r2SCAN ΔSCF on r2SCAN+rVV10 geometries run on hydroxyl-terminated α-Al2O3(0001) at a bridging OH coverage of 15.3 nm⁻², C atom (bonded to 2 H, N and C) of intact adsorbed AlH3(NEtMe2), coverage 0.73 per nm² (remark: its lab check passed, but had no case like this) finished: BE(C 1s) relative to E_vac of the surface prior to adsorption (single-line experimental calibration) = 290.89 eV
r2SCAN ΔSCF on r2SCAN+rVV10 geometries run on bare W(110), F atom (bonded to W, and to W of the surface; one of 3 alike) of intact adsorbed WF6, coverage 0.88 per nm² (remark: its lab check passed, but had no case like this; at best metastable, as a reacted form is lower) finished: F 1s binding energy (referenced to the Fermi level, calibrated to one measured line) = 684.86 eV